Calculated properties

Compound	Symmetry	Case	Theory	Remark	Result
tetragonal MoSi2(110)/β-Si3N4(0001) coincidence interface with P substituting for Mo	-	one solute atom per 0.53 nm², matched at 3:1 surface cells, rotated by 29.9°, Si3N4 strained by 3.1% and 2.8%	r2SCAN	this method missed its lab check; an idealized interface, with no sites tried inside the Si3N4; the fracture surfaces are metastable	Rice-Wang change in the work of separation per solute atom (negative if embrittling) (solute on the MoSi2 fracture surface) 0.12 eV; change in the work of separation per area (solute on the MoSi2 fracture surface) 0.04 J/m²
GaAs	F-43m	As-site Bi in the core of the 30° As-core Shockley partial, Burgers vector 1/6⟨112⟩, line along ⟨110⟩, glide plane (111), core structure: glide set, with its core atoms paired along the line, one defect per 16.0 Å of line	r2SCAN	this method missed its lab check in Si	binding energy to the dislocation (positive if they attract, Fermi level 0.1 eV above the valence band) 0.39 eV; binding energy to the dislocation (positive if they attract, Fermi level 0.65 eV above the valence band) 0.48 eV
Ir/Pt(100) (single adatom)	-	-	transition-state theory on r²SCAN+rVV10	this method missed its lab check on barriers; functionals disagree on its spin	rate per path of hopping in the easiest direction (25 °C) 1.1e-12 s⁻¹; rate per path of hopping in the easiest direction (100 °C) 8.4e-08 s⁻¹; rate per path of hopping in the easiest direction (250 °C) 0.032 s⁻¹; rate per path of hopping in the easiest direction (400 °C) 39 s⁻¹
(2×1)-reconstructed Ge(100) surface with each dimer capped by one SH and one H and all SH on the same side of the row	-	band of the Mo-Cl stretch of Cl bonded to Mo (mixed with the skeletal bend at Mo bonded to Cl, two O and S; one mode per cell) at the reacting site after the step S-H* + MoO2Cl2 → S-MoO2Cl* + HCl, 1.3 nm² cell	r²SCAN+rVV10	not checked against measurements; the product may have lower forms	infrared intensity (per cell, field normal to the surface) 0.0 km/mol
Al/Al(111), single adatom at an A-type step with alternating Al and Zn edge atoms	-	-	r²SCAN+rVV10	this method missed its lab check on barriers; the adatom is metastable, as it's lower once it enters or rearranges the surface; the added element's arrangement is assumed	hopping barrier on the upper terrace 0.030 eV; hopping barrier along the step's foot 0.467 eV; barrier for descending the step by exchange, from its upper edge 0.000 eV; Ehrlich-Schwoebel barrier by exchange (descent saddle less terrace saddle) 0.011 eV
clean m-HfO2(001)	-	C atom (bonded to O, and to O and Hf of the surface) of intact adsorbed CO, coverage 0.95 per nm²	PBEsol ΔSCF on r²SCAN+rVV10 geometries	not checked against measurements; the surface is metastable, as it has a lower form; a bond of the surface opens; less sure, as electrons probably drifted into a level that the hole pulls down	core-level C 1s binding-energy shift (relative to C bonded to O in gaseous CO) -3.27 eV
slab model of the antipolar orthorhombic Pbca Hf0.5Zr0.5O2 (201) surface (free-standing, 8 cation layers)	-	indexed on a 10.0 × 5.2 × 5.1 Å cell, Hf and Zr in alternate planes, with 3 H2O taken up on each face per 75 Å² cell	r²SCAN on r²SCAN+rVV10 geometries	the same calculation in r2SCAN+rVV10 missed its lab check	surface energy (mean of both faces, relative to the crystal and free H2O at 0 K) 0.51 J/m²; energy change from the bare film (per H2O taken up, negative if favorable) -1.746 eV
organosilicate glass (SiCOH) with CH2 as a quarter of its bridges (modelled as Si32C16O48H32)	-	reaction Si-O + H2S → Si-SH + H-O of one molecule with one Si-O bond, at one 1.63 Å bond picked as typical, with the attacked Si bonded to 4 O, and the leaving O to 2 Si at an angle of 144° to the bond	transition-state theory on r²SCAN+rVV10	not checked against measurements; the glass is a bond-switching model; no tunnelling or back reaction	log10 of the prefactor in s⁻¹ (including the zero-point term, 25 °C) 9.4; log10 of the rate constant in s⁻¹ (once the molecule is beside the bond, 400 °C) -10.1; log10 of the rate per bond in s⁻¹ (in equilibrium with the gas at 1 bar, 400 °C) -12.8; log10 of the prefactor in s⁻¹ (including the zero-point term, 400 °C) 9.9; log10 of the rate constant in s⁻¹ (once the molecule is beside the bond, 900 °C) -1.5; log10 of the rate per bond in s⁻¹ (in equilibrium with the gas at 1 bar, 900 °C) -5.2
Mg-doped SiGe (F-43m, 7.3×10²⁰ cm⁻³, 3.12% of Ge sites substituted)	-	ordered alloy, periodic array of neutral dopants, at the undoped r2SCAN lattice, no spin-orbit coupling	LAK on r²SCAN geometries	not checked against measurements; its carriers are neither clearly free nor bound	magnetic moment per dopant 1.54 μB; magnetic moment on Mg 0.05 μB; magnetic moment on Mg's neighbors 0.31 μB
perovskite NaTaO3	-	(110) film at -2% biaxial strain, space group Pnma, pseudocubic axes a ≤ b	r²SCAN+rVV10	this method missed its lab check; its force constants are noisier than usual; r2SCAN+rVV10 missed a lab check of how strain shifts anatase's soft mode; the soft mode is very sensitive to the pseudopotentials	soft-mode frequency along a 99 cm-1; soft-mode frequency along b 99 cm-1; soft-mode frequency along c 157 cm-1; soft-mode share of the ionic permittivity along a 0.57; soft-mode share of the ionic permittivity along b 0.57; soft-mode share of the ionic permittivity along c 0.37
amorphous In-Ga-Zn oxide (In:Ga:Zn = 3:2:1)	-	O atom (bonded to 1 Ga and 2 Zn; 3.10 Å from the defect) at an O vacancy (charge +2; the missing O was bonded to 1 Ga and 3 Zn; nearest metals Zn at 2.4 Å, Zn at 2.5 Å, Zn at 2.6 Å, Ga at 2.7 Å and In at 3.1 Å)	LAK on r²SCAN geometries	such values missed their lab check; a learned potential made the glass	quadrupole coupling C_Q of ¹⁷O 3.82 MHz
KTaO3	Pm-3m	cubic perovskite structure, in shear on (110) along [1-10], other stresses relaxed	r2SCAN	past the first instability in r2SCAN	volume change (at 21% shear strain) 5.5 %; volume change (at 24.5% shear strain) 7.2 %; volume change (at 28% shear strain) 8.8 %; volume change (at 31.5% shear strain) 10.6 %; volume change (at 35% shear strain) 12.3 %; volume change (at 38.5% shear strain) 14.0 %
(NH2 + H)/Si(100)-(2×1) (one pair per dimer, all NH2 on one side of the row)	-	B atom (bonded to 3 F, and to N of the surface) of intact adsorbed BF3, coverage 0.85 per nm²	HSE06 ΔSCF on r²SCAN+rVV10 geometries	not checked against measurements	core-level B 1s binding-energy shift (relative to B bonded to 3 F in gaseous BF3) -4.88 eV
cubic BAs	-	Sr-on-B substitution	G0W0@r²SCAN + r²SCAN relaxation energies	not converged with the cell's size; not checked against measurements	transition level above valence band (+1/0) 0.52 eV; transition level above valence band (0/-1) 1.10 eV
amorphous InGaZnO_x (In/Ga/Zn molar ratio 1/2/1)	-	O atom (bonded to 3 In and 1 Ga; 3.92 Å from the defect) at an O vacancy holding one H (charge -1; as H on metal; the missing O was bonded to 1 In, 1 Ga and 1 Zn; nearest metals In at 1.6 Å, Zn at 1.9 Å, Ga at 2.1 Å, Ga at 3.1 Å and Ga at 3.3 Å)	LAK on r²SCAN geometries	such values missed their lab check; a learned potential made the glass; it may ionize in a larger cell; metals trap two of the electrons, and in HSE06 such forms are almost never as stable as charge +1; includes a lasting rearrangement of the glass; the sign means little, as η is near 1	quadrupole coupling C_Q of ¹⁷O -2.69 MHz
magnesium at the coincidence-lattice interface between the (001) faces of Cu and TiN	-	one solute atom per 0.83 nm², matched at 13:9 surface cells, rotated by 33.7°, TiN strained by 1.5% and 1.5%	r2SCAN	not checked against measurements; an idealized interface, with no sites tried inside the TiN	segregation energy from a substitutional site in bulk Cu (negative if bound) (most stable site) -0.71 eV
bare Cu(110)	-	Si atom (in ClH2Si; bonded to 2 H and Cl, and to 5 Cu of the surface) of the adsorbed product of the step SiH2Cl2 → SiH2Cl* + Cl*, coverage 0.93 per nm²	r²SCAN on r²SCAN+rVV10 geometries	the product may have lower forms	Bader charge of Si (ground state) 1.64 e; Bader charge of Si (with the core hole, counting its charge) 0.68 e; adsorbate's gain of Bader electrons with the core hole (which overstates the charge transfer) 1.11
reaction Al(acac)(CH3)2* → Al(CH3)2* + acac* on Al/Cu-terminated θ-CuAl2(101)	-	acac: acetylacetonate	harmonic transition-state theory on optB88-vdW//rev-vdW-DF2	the same calculation in rev-vdW-DF2 missed its lab check on barriers; the barrier may be far too high, as the path may not begin at the reactant's lowest pose; DFT didn't follow the whole path	log10 of the forward rate constant in s⁻¹ (200 °C) 6.4; log10 of the forward rate constant in s⁻¹ (300 °C) 7.7; log10 of the forward rate constant in s⁻¹ (400 °C) 8.7; log10 of the backward rate constant in s⁻¹ (300 °C, per site at unit coverages) 8.2; log10 of the reaction probability per collision from the gas (300 °C) -1.1
gas-phase protolysis Ti(N(CH3)2)2Cl2 + N2H4 → Ti(N(CH3)2)2(NH2NH)Cl + HCl	-	-	PW6B95-D3(BJ) on a saddle from the learned potential OrbMol-v2	not checked against measurements; DFT didn't confirm this saddle	transition-state electronic energy relative to the separated reactants (singlet path, step 2 of 2) 30.0 kJ/mol
α-cristobalite SiO2(101) at a hydroxyl coverage of 4.9 nm⁻² (one OH per silanol Si)	-	reaction O-Si(OEt)3* + H2O2 → O-Si(OEt)2(OOH)* + EtOH (co-reactant's ligand exchange; following O-H* + Si(OEt)4 → O-Si(OEt)3* + EtOH; the grafted Si is bonded to one O of the surface), 1.63 nm² cell	rev-vdW-DF2//r²SCAN+rVV10	not checked against measurements	adsorption energy before reaction (negative if bound) -0.65 eV; reaction energy (from the separated reactants to the separated products) 0.46 eV; reaction energy (from the separated reactants to the separated products, at the best site found) 0.10 eV; reaction energy (from the separated reactants to the adsorbed products, before desorption) -0.37 eV; desorption energy of the gaseous product 0.83 eV
Mo	Im-3m	cleavage through a sheet of Ta on Mo sites in the (100) plane, 2.52 Ta per nm² or 1 per 4 primitive cells of the plane, neutral cell, cut between atomic planes 1.58 Å apart	RPBE on rescaled r²SCAN geometries	the same calculation in r2SCAN missed its lab check; may be of another magnetic state	change in the relaxed work of separation per Ta atom (its segregation energy from the crystal to the new surface, negative if it embrittles) 0.26 eV; relative change in the relaxed work of separation (from the pure crystal's) 1.7 %
zircon-type ZrSiO4	-	N–vacancy complex (N_O–V_O), charge +2, spin 1/2, about Cs symmetry, nucleus: Zr with 6 O at 2.01 to 2.22 Å and 1 N at 2.28 Å, 2.28 Å from the atom with the most spin	DD-PBE0 on HSE06 geometries	the isotropic part lacks core polarization	axial ⁹¹Zr hyperfine coupling b (A∥ = a + 2b) 0.73 MHz
gaseous Sn(SH)4	-	name: tetrakis(sulfanyl)tin	binary-encounter-Bethe (BEB) theory on G0W0 levels//ωB97X-D3(BJ)	not checked against measurements	total electron-impact ionization cross section at 10 eV 0.0227 Å²; total electron-impact ionization cross section at 12 eV 1.45 Å²; total electron-impact ionization cross section at 15 eV 4.74 Å²; total electron-impact ionization cross section at 20 eV 10.1 Å²; total electron-impact ionization cross section at 30 eV 16.6 Å²; total electron-impact ionization cross section at 50 eV 20.6 Å²
amorphous InGaZnO4 with 6.9 OH per nm²	-	reaction O-H* + SiH2Cl2 → O-SiH2Cl* + HCl (first ligand exchange), 1.16 nm² cell	transition-state theory on r²SCAN+rVV10	this method missed its lab check on barriers; a higher saddle may lie on the way; one patch of a glass that a learned potential made	log10 of the rate constant of crossing the barrier in s⁻¹ (from the adsorbed state, 400 °C) 8.0